Computed values

Task: estimate the DFT-LDA result for a neutral platinum vacancy (next to 2 S, 3 Se and 1 Te) in Pt5S2Se6Te2 [Cm, No. 8] (supercell of 30 atoms).
Answer: electronic DOS in a window of about ±0.4 eV centered on the Fermi energy 0.349 states/eV per atom